Ca on Hf's site next to a vacancy of O in monoclinic HfO2 in P21/c was studied in PBE0 (remark: at or just beyond a band edge in HSE06), where its ε(-2/-3) − E_v equals 6.13 eV and its E_c − ε(-2/-3) equals 0.31 eV. Within r²SCAN+rVV10, Cl2H2Pa in R-3m, #166 is found to have a DOS at E_F with SOC of 0.13 per eV per atom. A neutral C vacancy (V_{C}) in C3Fe17Y2 in R-3m, #166 (C-rich) was studied in r2SCAN, where its formation energy of the unrelaxed defect equals 0.52 eV and its total magnetic moment change ΔM equals 0.6 Bohr magnetons. Within HSE06, Al on Ge's site next to Sn on Ge's site in diamond-cubic Ge in Fd-3m (remark: shallow levels aren't counted) is found to have a charge state stable across the entire band gap of -1 e. Within HSE06, Mg on Zr's site next to Mg on Zr's site in monoclinic ZrO2 in P21/c (remark: the host may rearrange around Mg_Zr–Mg_Zr(0)) is found to have a total magnetic moment in charge state 0 of 0 Bohr magnetons. H vacancy in AgC3N2H6S in P-1 (site 2i at 0.4 0.34 0.5) was studied in DD-RSH-CAM (remark: further charges may be stable), where its ε(+1/0) − E_v equals 3.05 eV, its E_c − ε(+1/0) equals 3.14 eV, its ε(0/-1) − E_v equals 5.26 eV and its E_c − ε(0/-1) equals 0.93 eV. C on the O site (C_{O}) in wollastonite-1A (CaO3Si) (site 2i at 0.27 0.32 0.28) was studied in r²SCAN with HSE06 band edges, where its emission linewidth at 300 K for hole capture by the -1 charge state equals 0.74 eV. O on P's site next to Se on P's site in zinc-blende InP in F-43m was studied in HSE06 (remark: the host may rearrange around O_P–Se_P(0)), where its metastable ε(+1/0) − E_v equals 0.83 eV and its metastable E_c − ε(+1/0) equals 0.52 eV. The (0001) surface of CdInSbS in R3m (ending in Cd over S and, on the other side, ending in Sb over In) was studied in r²SCAN+rVV10, where its mean specific surface energy equals 0.80 J m-2 and its mean surface stress (f_xx + f_yy)/2 (tension positive) equals 0.5 N/m. Li on Zn's site in MgZn3O4 in Pmn21 (site 4b at 0.25 0.33 0.5) was studied in r²SCAN with HSE06 band edges (remark: further charges may be stable), where its zero-phonon line energy E_ZPL for capture of an electron by the defect with charge 0 equals 2.40 eV, its Franck–Condon shift for electron capture at charge 0 equals 0.69 eV, its mean phonon energy E_ph for capture of an electron by the 0 charge state equals 50 meV, its Huang–Rhys factor S (lower bound, electron capture, q = 0) equals 13.7, its classical electron capture barrier ΔE_b (initial charge 0) equals 1.05 eV and its emission peak energy for radiative electron capture in charge state 0 equals 1.70 eV. A vacancy–Mg defect pair (V_{B}–Mg_{B}) in hexagonal BN was studied in r2SCAN (remark: Mg_B–v_B(-1) has rearranged away from the named sites; Mg_B–v_B(-2) may not be converged; Mg_B–v_B can rearrange into a lower defect), where its ε(-1/-2) − E_v equals 2.54 eV. The (20-1) face of SbSe2 in C2/m, #12 (Se-terminated, with Se and Sb beneath, from the bulk band edges) was studied in HSE06, where its ionization energy equals 5.42 eV. Within r²SCAN with HSE06 band edges, an In-on-Sc antisite defect (In_{Sc}) in InS6Sc3 in R3, #146 (site 3a at 0 0 0, in the growth that favours it most) (remark: further charges may be stable) is found to have an E_f(q = +4, E_F = E_VBM) of -0.47 eV, an E_f(q = +3, E_F = E_VBM) of 0.08 eV, an E_f(q = +2, E_F = E_VBM) of 0.22 eV and an E_f(q = 0, E_F = E_VBM) of -0.06 eV. Within r²SCAN with HSE06 band edges, a N-on-O antisite defect (N_{O}) in CN2OSn2 in Pccn, #56 (remark: further charges may be stable) is found to have an unpaired electron count at charge 0 of 1 and an unpaired electron count at charge -1 of 0.00. Within r²SCAN+rVV10 on a learned potential's paths, La migration by the interstitial mechanism in La2SbTe in P4/mmm (path: the easiest that leads in all three directions) is found to have a 3D migration barrier of 0.61 eV. Within r2SCAN, a hole trapped by its own lattice distortion in Cu2S3Si in Cmc2_1, #36 (remark: no self-trapped carrier was found) is found to have a self-trapping energy of 0.00 eV.